When WO₃ (P4/nmm, tetragonal) (+2.25% uniaxial strain parallel to [001]) is calculated with GGA-PBEsol (remark: doubtful), the directionally averaged hole effective mass (harmonic mean) is 1.615 m0 and the energy difference ΔE with respect to the unstrained lattice is 3.367 meV per atom.
We ran GFN1-xTB (tight binding) on SnSi₄Ge₅ (R3m, rhombohedral) and found that its frequency of the lowest Γ-point optical mode (negative values denote imaginary frequencies) is 32.42 cm-1.